Computed values

compound	symmetry	case	theory	distance between the Ge-Ge neighbours that the load stretches most (at 0% tensile strain) [Å]	distance between the Ge-Ge neighbours that the load stretches most (at 1% tensile strain) [Å]	distance between the Ge-Ge neighbours that the load stretches most (at 2.5% tensile strain) [Å]	distance between the Ge-Ge neighbours that the load stretches most (at 5% tensile strain) [Å]	distance between the Ge-Ge neighbours that the load stretches most (at 7.5% tensile strain) [Å]	distance between the Ge-Ge neighbours that the load stretches most (at 10% tensile strain) [Å]
Ge (germanium)	Fd3̄m, No. 227	periodically ordered alloy containing 1 Sb_Ge per 16 Ge lattice sites, Ge₁₅Sb (R3m), uncharged cell, stretched in the [111] direction with all other strains free to relax	DFT-r2SCAN	2.487	2.499	2.523	2.571	2.630	2.696